We ran optB88-vdW//rev-vdW-DF2 on MoBr3 on the (321) surface of molybdenum (remark: the same calculation in rev-vdW-DF2 missed its lab check on binding energies; some starts fell apart, so it may be short-lived) and found that its harmonic free energy of adsorption at 10 Pa (200 °C) is -4.47 eV, its harmonic free energy of adsorption at 10 Pa (300 °C) is -4.18 eV and its harmonic free energy of adsorption at 10 Pa (400 °C) is -3.90 eV.

We ran rev-vdW-DF2 on cyclo[C(CH(CH3)2)CH2CH2C(CH3)CHCH] adsorbed on Ru(0001) (remark: this method missed its lab check on binding energies) and found that its harmonic free energy of adsorption at 10 Pa (200 °C) is -1.11 eV, its harmonic free energy of adsorption at 10 Pa (300 °C) is -0.81 eV and its harmonic free energy of adsorption at 10 Pa (400 °C) is -0.50 eV.

We ran r2SCAN+rVV10//rev-vdW-DF2 on CH2NH bound to the silicon-terminated (10-11) face of hexagonal-phase MoSi2 (remark: the same calculation in rev-vdW-DF2 missed its lab check on binding energies) and found that its harmonic free energy of adsorption at 10 Pa (200 °C) is -0.98 eV, its harmonic free energy of adsorption at 10 Pa (300 °C) is -0.70 eV and its harmonic free energy of adsorption at 10 Pa (400 °C) is -0.42 eV.